| compound | system | functional | remark | H_rel (298 K, separated reactants as zero) [kJ/mol] |
|---|---|---|---|---|
| product-side complex on the gas-phase ligand-exchange pathway from RhCl(CO)2 + In(CH3)3 to Rh(CH3)(CO)2 + In(CH3)2Cl | singlet | PW6B95-D3(BJ)//ωB97X-D3(BJ) | not checked against measurements | -170.2 |
| the product complex of the gas-phase ligand exchange Nb(CH3)3Cl2 + BH3 → NbH(CH3)2Cl2 + BH2CH3 | singlet | r2SCAN-D4//ωB97X-D3(BJ) | not checked against measurements | -155.2 |